Calculated properties

crystal	case	functional	remark	ΔE_seg from the slab center, negative if favorable [eV per Mg]
free-standing (100) nanosheet of β-Ga₂O₃ (C2/m) containing 6 layers of cations	indexed on a 12.2 × 3.0 × 5.8 Å cell, 2×1 cell, bare, doped with 1 Mg for Ga and 1 interstitial H per 35 Å² cell, dopants in the outermost cation layer	PBEsol on r2SCAN+rVV10 geometries	the same calculation in r2SCAN+rVV10 missed its lab check	-0.353
a free-standing (100) film of 6 cation layers cut from polar orthorhombic (Pca21) HfO2	polar axis c, 1×2 cell, bare, doped with 1 Mg for Hf and 1 O vacancy per 51 Å² cell, dopants in the second cation layer	PBEsol on r2SCAN+rVV10 geometries	the same calculation in r2SCAN+rVV10 missed its lab check; the doped film is only metastable with the dopants in the middle; includes a rearrangement of a face with the dopants in the middle	-0.639